Calculated properties

- BaSc2TiRu2Ge (P4/nmm): r2SCAN meta-GGA surface energy of the lowest termination of the easiest face 0.17 J/m², work function of the lowest termination of the easiest face 2.31 eV
- Ba5Pt2In (I4/mcm): r2SCAN meta-GGA surface energy of the lowest termination of the easiest face 0.36 J/m², work function of the lowest termination of the easiest face 2.18 eV
- Y3Al (Pm-3m), element: Al: r2SCAN meta-GGA surface energy of the lowest termination of the easiest face 0.96 J/m², share of Al in the easiest face as seen from above 35 %
- ScTi10Pt2B18 (Cmmm), element: Pt: r2SCAN meta-GGA surface energy of the lowest termination of the easiest face 1.92 J/m², share of Pt in the easiest face as seen from above 51 %
- SrN2 (I4/mmm): r2SCAN+rVV10 surface energy of the lowest termination of the easiest face 0.59 J/m²
- Ca2Y2HfCO2N2 (R3m): r2SCAN meta-GGA surface energy of the lowest termination of the easiest face 1.82 J/m², work function of the lowest termination of the easiest face 2.83 eV
- Ti5CN4 (R-3m): r2SCAN meta-GGA surface energy of the lowest termination of the easiest face 1.56 J/m², work function of the lowest termination of the easiest face 2.99 eV
- Ba2NbVC2N2 (Pmma): r2SCAN meta-GGA surface energy of the lowest termination of the easiest face 0.25 J/m²
- Fe7AlB6 (Pmma), element: Al: r2SCAN meta-GGA surface energy of the lowest termination of the easiest face 1.97 J/m², work function of the lowest termination of the easiest face 4.05 eV, share of Al in the easiest face as seen from above 89 %
- BaSc4SnSbTe4 (P2/m): r2SCAN meta-GGA surface energy of the lowest termination of the easiest face 0.42 J/m²
- CaY2Zr2C3 (P6_3/mmc): r2SCAN meta-GGA surface energy of the lowest termination of the easiest face 0.89 J/m², work function of the lowest termination of the easiest face 3.55 eV
- Mn7Si2B6 (Pmmn), element: Si: r2SCAN meta-GGA surface energy of the lowest termination of the easiest face 2.14 J/m², work function of the lowest termination of the easiest face 4.72 eV, share of Si in the easiest face as seen from above 95 %
- Y3Si2 (P4/mbm), element: Si: r2SCAN meta-GGA surface energy of the lowest termination of the easiest face 1.15 J/m², work function of the lowest termination of the easiest face 3.26 eV, share of Si in the easiest face as seen from above 22 %
- MoB2O6 (Pbcm): r2SCAN+rVV10 surface energy of the lowest termination of the easiest face 0.27 J/m²
- BaThSc2Ge2N (P4/nmm): r2SCAN meta-GGA surface energy of the lowest termination of the easiest face 0.20 J/m², work function of the lowest termination of the easiest face 1.85 eV
- HfTiN (Cmmm): r2SCAN meta-GGA surface energy of the lowest termination of the easiest face 2.22 J/m², work function of the lowest termination of the easiest face 3.62 eV
- KY2ThSb2Te2 (R3m): r2SCAN+rVV10 surface energy of the lowest termination of the easiest face 0.93 J/m²
- CsLa2ThSb2Te2 (R-3m): r2SCAN+rVV10 surface energy of the lowest termination of the easiest face 0.45 J/m²
- CsRh4Ge2As (P4/nmm): r2SCAN meta-GGA surface energy of the lowest termination of the easiest face 0.08 J/m², work function of the lowest termination of the easiest face 1.95 eV
- CsTa6Te12 (P-1): r2SCAN+rVV10 surface energy of the lowest termination of the easiest face 0.13 J/m², work function of the lowest termination of the easiest face 3.24 eV
- Sc8Si5 (I4/mcm), element: Si: r2SCAN meta-GGA surface energy of the lowest termination of the easiest face 1.18 J/m², share of Si in the easiest face as seen from above 47 %
- Hf6N5 (C2/m): r2SCAN meta-GGA surface energy of the lowest termination of the easiest face 1.63 J/m², work function of the lowest termination of the easiest face 2.61 eV
- BaSc4Ru4 (I4/mmm): r2SCAN meta-GGA surface energy of the lowest termination of the easiest face 0.18 J/m², work function of the lowest termination of the easiest face 2.35 eV
- RbSc4S6 (P2_1/m): r2SCAN meta-GGA surface energy of the lowest termination of the easiest face 0.28 J/m², work function of the lowest termination of the easiest face 0.90 eV
- Mn9Al (P4/nmm), element: Al: r2SCAN meta-GGA surface energy of the lowest termination of the easiest face 1.20 J/m², work function of the lowest termination of the easiest face 3.84 eV, share of Al in the easiest face as seen from above 82 %
- BaSc4GeN3 (Cmcm): r2SCAN meta-GGA surface energy of the lowest termination of the easiest face 0.17 J/m², work function of the lowest termination of the easiest face 2.14 eV
- TlTa6S4 (Pmc2_1): r2SCAN meta-GGA surface energy of the lowest termination of the easiest face 0.17 J/m²
- CsPt5PbTe2 (Cmmm): r2SCAN meta-GGA surface energy of the lowest termination of the easiest face 0.24 J/m², work function of the lowest termination of the easiest face 0.92 eV
- antiperovskite La3AlN (Pm-3m): r2SCAN meta-GGA surface energy of the lowest termination of the easiest face 0.78 J/m², work function of the lowest termination of the easiest face 2.71 eV
- PdSi9 (R-3m), element: Pd: DFT (PBEsol) surface energy of the lowest termination of the easiest face 1.25 J/m², work function of the lowest termination of the easiest face 4.75 eV, share of Pd in the easiest face as seen from above 71 %
- BaTh5N6 (C2/m): r2SCAN meta-GGA surface energy of the lowest termination of the easiest face 0.87 J/m²
- BaSr4Sc10Zr10Sb10S5 (I4/m): r2SCAN meta-GGA surface energy of the lowest termination of the easiest face 0.46 J/m², work function of the lowest termination of the easiest face 1.24 eV